When AlSc2 in P6_3/mmc (biaxially strained by +1% in the (10-10) plane, cell otherwise fixed) is calculated with DFT (r2SCAN), the mean nearest-neighbour distance is 2.927 Å, the minimum distance from Al to its nearest neighbors is 2.833 Å and the distance from aluminum to the furthest atom in its first coordination sphere is 3.249 Å. We ran DFT (r2SCAN) on Ga2Cd in I4/mmm (with the lattice vectors of InGa2) and found that its mean nearest-neighbour distance is 2.933 Å and its avg. NN distance at the Cd site (14 neighbors) is 3.239 Å. We ran DFT (r2SCAN) on Ag6Si2O7 in P2/c (+3% uniaxial strain along [010], other dimensions held) and found that its mean nearest-neighbour distance is 1.879 Å, its minimum distance from Ag to its nearest neighbors is 2.183 Å and its distance from silver to the furthest atom in its first coordination sphere is 2.579 Å. We ran DFT (r2SCAN) on Ga5FeNb in P4/mmm (with the lattice vectors of ZrFeGa5) and found that its mean nearest-neighbour distance is 2.555 Å and its avg. NN distance at the Nb site (12 neighbors) is 2.881 Å.